| Crystal | Space group | Case | Functional | Remark | Result |
|---|---|---|---|---|---|
| Mg4Sc3Ag | P4/mmm | Hf substituting for Sc (14-fold site), 1 in 12 | r2SCAN+D3(BJ)-ATM | - | substitutional energy 0.59 eV |
| Al3As2Sb | P6_3mc, hexagonal | tin on the arsenic site (site 1 of 2), sublattice concentration 1/16 | DFT-r2SCAN | doubtful: the moment doesn't fit the electron count, so bands are partly filled on this k-mesh | net spin magnetisation per cell 0.554 μB; largest atomic spin magnetic moment 0.055 μB |
| Sc3CoAu2 | P4/mmm, tetragonal | - | DFT-PBEsol | - | N(E) within ~0.4 eV of EF 0.739 states/eV per atom; degree of spin polarisation around EF -0.65 %; largest atomic spin magnetic moment 0.677 μB |
| Fe3Pt5CoNi | Pm, monoclinic | - | BEEF-vdW | - | formation enthalpy -0.19 eV/atom |
| ScAgSnS4 | Imma, orthorhombic | - | DFT-HSE06 | - | theoretical maximum gap around the Fermi energy 0.967 eV; theoretical ε(lowest unoccupied) − ε(highest occupied) 0.967 eV |
| Al2Si2O7 | C2/m, monoclinic | - | DFT-PBEsol | - | average electron effective mass 0.41 m0 |
| NbMoSe4 | C2/m | sheet, 1 layer | mBEEF | - | theoretical energy gap 0.00 eV |
| V2Se3(010) slab | Cm, monoclinic | 5.2 Å slab | DFT-PBEsol | - | N(E) within ~0.2 eV of EF 0.651 states/eV per atom; degree of spin polarisation around EF 26.13 %; largest atomic spin magnetic moment 1.546 μB |